Calculated properties

According to mBEEF, BaAg2SnS2Se2 (space group C2) has a theoretical smallest direct gap of 1.211 eV.
At the HSEsol level, a (010) slab of Cu2SiS3 (about 11 Å thick (on the ordered crystal's own axes)) shows a theoretical smallest direct gap of 1.229 eV.
At the GW (G0W0 from r²SCAN) level, the (100) surface plane of Li2PbGeSe4 (space group I-42m) (6.8 Å film) shows a theoretical smallest direct gap of 3.076 eV.
At the TASK level, ordered GaTe0.25S0.75 (space group Cm) shows a theoretical smallest direct gap of 2.411 eV.
According to optPBE-vdW, the (010) surface plane of Th2Al2C3 (space group Pnnm) (5.8 Å film) (remark: doubtful: the gap is so narrow that the bands may be crossed or inverted) has a theoretical smallest direct gap of 0.428 eV.
At the DFT (PBEsol) level, the (110) surface plane of FrInO2 (space group I-42d) (11.2 Å film) shows a theoretical smallest direct gap of 1.295 eV.
At the HISS level, a (100) slab of Mg2TaN3 (about 10 Å thick ({11-20} on the underlying hexagonal axes), with Zn for the outermost Mg) shows a theoretical smallest direct gap of 4.430 eV.
At the DFT-LDA level, the (10-10) surface plane of Al3As2Sb (space group P63mc) (7.1 Å film) shows a theoretical smallest direct gap of 1.097 eV.